Computed values

DFT (PBEsol) gives L10 FeNi [P4/mmm] (+1.5% biaxial strain in the (001) plane) a relative change in the (001) interplanar spacing of -1.430 %.
DFT (PBE) gives ZnCNi3 [Pm-3m] (+1% biaxial strain in the (001) plane) (remark: doubtful) a relative change in the (001) interplanar spacing of -0.618 %.
DFT (PBE) predicts that GaNiZn2 [P4/mmm] (+0.5% biaxial strain in the (001) plane) has a relative change in the (001) interplanar spacing of -0.590 %.
DFT (PBEsol) gives AsFe4P [P4mm] (-1.2% biaxial strain in the (001) plane) a relative change in the (001) interplanar spacing of 1.022 %.
DFT (PBE) predicts that AuPb4Rh [I422] (+1% biaxial strain in the (001) plane) has a relative change in the (001) interplanar spacing of -0.870 %.
DFT (PBE) gives HfO6Sr2Ti [I4/m] (+1.5% biaxial strain in the (001) plane) a relative change in the (001) interplanar spacing of -0.876 %.
DFT (PBE) predicts that CoNiSnZn [P4mm] (-2.4% biaxial strain in the (001) plane) has a relative change in the (001) interplanar spacing of 3.150 %.
DFT (r2SCAN) predicts that La2IrIn8 [P4/mmm] (+3.6% biaxial strain in the (001) plane) has a relative change in the (001) interplanar spacing of -2.709 %.
DFT (PBE) gives Sn3CGe2 [I-4m2] (+1.5% biaxial strain in the (001) plane) a relative change in the (001) interplanar spacing of -1.394 %.
DFT (PBE) gives DyPtBi [F-43m] (+0.5% biaxial strain in the (001) plane) (remark: doubtful: the cells may be in different spin or electronic states, so their differences needn't come from the stated change) a relative change in the (001) interplanar spacing of -0.476 %.
DFT (PBE) gives AgAl3 [P4/mmm] (-2% biaxial strain in the (001) plane) a relative change in the (001) interplanar spacing of 1.149 %.
DFT (r2SCAN) gives IMgS2Sc [I-4m2] (-0.75% biaxial strain in the (001) plane) a relative change in the (001) interplanar spacing of 0.776 %.
DFT (PBEsol) gives CoPd2RuSi8 [P4mm] (-1.5% biaxial strain in the (001) plane) a relative change in the (001) interplanar spacing of 2.321 %.
DFT (PBE) gives Al4CoMnNi4 [P4mm] (+1% biaxial strain in the (001) plane) a relative change in the (001) interplanar spacing of -1.206 %.
DFT (PBE) predicts that Ruddlesden–Popper O10Sr4V3 (-1% biaxial strain in the (001) plane) has a relative change in the (001) interplanar spacing of 0.880 %.
DFT (PBE) gives MgO2Zn [P-4m2] (-0.5% biaxial strain in the (001) plane) a relative change in the (001) interplanar spacing of 0.755 %.
DFT (r2SCAN) gives AlIn5N6 [P-4m2] (+0.75% biaxial strain in the (001) plane) a relative change in the (001) interplanar spacing of -0.991 %.
DFT (PBE) predicts that AsInPd5 [P4/mmm] (+2% biaxial strain in the (001) plane) has a relative change in the (001) interplanar spacing of -1.993 %.
DFT (r2SCAN) predicts that Al3La2O9Y [P4/mmm] (+1.5% biaxial strain in the (001) plane) has a relative change in the (001) interplanar spacing of -1.038 %.
DFT (PBE) gives beta-Ta [P42/mnm] (-1% biaxial strain in the (001) plane) a relative change in the (001) interplanar spacing of 1.020 %.
DFT (PBE) gives tetragonal Mn2Sb (-0.8% biaxial strain in the (001) plane) a relative change in the (001) interplanar spacing of 0.494 %.
PBE+D3(BJ) predicts that alpha-OSn [P4/nmm] (-0.75% biaxial strain in the (001) plane) has a relative change in the (001) interplanar spacing of 0.511 %.
DFT (PBEsol) gives Sc6HgAlC2 [P4/mmm] (-2.25% biaxial strain in the (001) plane) a relative change in the (001) interplanar spacing of 1.029 %.
DFT (PBE) predicts that MoAl2 [I41/amd] (+1% biaxial strain in the (001) plane) has a relative change in the (001) interplanar spacing of -1.187 %.
DFT (PBE) gives Cu4O3 [I41/amd] (-1.5% biaxial strain in the (001) plane) a relative change in the (001) interplanar spacing of 1.544 %.
DFT (PBE) predicts that Ba2O6TiZr [P4mm] (-2% biaxial strain in the (001) plane) has a relative change in the (001) interplanar spacing of 2.053 %.
DFT (PBEsol) predicts that AlCrN2W2 [P4mm] (-0.5% biaxial strain in the (001) plane) has a relative change in the (001) interplanar spacing of 0.945 %.
DFT (r2SCAN) predicts that ThCr2Si2-type As2LaPd2 (+3% biaxial strain in the (001) plane) has a relative change in the (001) interplanar spacing of -3.460 %.
DFT (PBEsol) gives rutile O2Ti [P42/mnm] (+1.2% biaxial strain in the (001) plane) a relative change in the (001) interplanar spacing of -0.736 %.
DFT (r2SCAN) predicts that Ca2LaCP [P4mm] (-0.75% biaxial strain in the (001) plane) has a relative change in the (001) interplanar spacing of 0.802 %.
DFT (PBE) gives MoO6W [P4/mmm] (+1.5% biaxial strain in the (001) plane) a relative change in the (001) interplanar spacing of -0.222 %.
DFT (PBEsol) gives tetragonal BaNi2As2 [I4/mmm] (+2.25% biaxial strain in the (001) plane) a relative change in the (001) interplanar spacing of -3.090 %.